DFT results

We ran hybrid DFT (HSE06) on interstitial Co (Co_i) diffusion in Si (elemental silicon) (path: the lowest for long-range travel, charge 0) (remark: a rival form or path lies close; the same calculation in r2SCAN missed its lab check) and found that its migration volume ΔVm = ∂Em/∂P is 4.2 Å3, its rate of change of the diffusion barrier with equibiaxial tensile strain in the (001) plane, lowest value over orientations is -44 meV/%, its strain derivative of the migration barrier for biaxial strain in the (001) plane (tensile positive), maximum over orientations is -26 meV/%, its min. dE_m/dε over orientations (uniaxial stress ∥ [110], tensile ε > 0) is -27 meV/% and its highest change in migration barrier per unit tensile strain over all orientations, uniaxial stress along [110] is -6 meV/%.